DFT results

formula	case	functional	remark	(+2/0) charge transition level above the VBM of amorphous ZrO2 [eV]
an O vacancy near the interface of amorphous ZrO2 on amorphous Al2O3	4.2 Å into the amorphous Al2O3 from interface 2, at a site bonded to 3 Al	TASK	one site in one model; includes a wider rearrangement of the stack; a lower structure may be missing; the same calculation in HSE06 missed its lab check	3.73